First-principles data

| Crystal | Case | Theory | Bader charge of the reacting Si atom in the activated complex [e] | Bader charge of the reacting C atom in the activated complex [e] | Bader charge of the reacting Cl atom in the activated complex [e] | Bader charge of the reacting O atom in the activated complex [e] |
|---|---|---|---|---|---|---|
| α-cristobalite SiO2(101) with mixed OSiMe3/OH termination (2.4 and 2.4 nm⁻², respectively) | etch step (*O)Si(CH3)3 + HCl(g) + H2O(g) → (*O)SiCl(CH3)2 + CH4(g) + H2O(g) (HCl replacing CH3, with H2O as the proton's relay), lateral cell area of 1.63 nm² | r2SCAN+rVV10 | 3.04 | -0.78 | -0.79 | -1.19 |